Simulation summary

Formula & System & Theory & Remark & Result \\
\hline
substitutional chlorine impurity (Cl_O) in an amorphous oxide of Ga and Zn in the atomic ratio 2:1 & site average & HSE06 (relaxed in HSE06) & a learned potential made the glass; not checked against measurements; a lower hop is often missed; one hop doesn't show how mobile it is & lowest single-jump migration energy of Cl (charge +1) 1.75 eV \\
fluorine incorporated in place of oxygen in a low-density amorphous InGaZnO$_4$ network (mass density 5.24 g/cm³) & site average & HISS & a learned potential made the glass; not checked against measurements; a lower hop is often missed; one hop doesn't show how mobile it is & lowest single-jump migration energy of F (charge +1) 1.41 eV \\
substitutional fluorine impurity (F_O) in an amorphous oxide of Ga and Zn in the atomic ratio 1:1 & site average & DD-PBE0 & a learned potential made the glass; not checked against measurements; a lower hop is often missed; one hop doesn't show how mobile it is & lowest single-jump migration energy of F (charge +1) 1.61 eV \\
an interstitial O2 molecule in amorphous In-Ga oxide (In:Ga = 1:1) & mean over sites beside voids & DFT (r2SCAN) & a learned potential made the glass; not checked against measurements; only 4 of 8 sites gave a value; it may sooner change its charge at most sites; a lower hop is often missed; one hop doesn't show how mobile it is; the sites that gave a value needn't be typical & lowest single-jump migration energy E$_m$ of O$_2$ (charge 0) 2.42 eV \\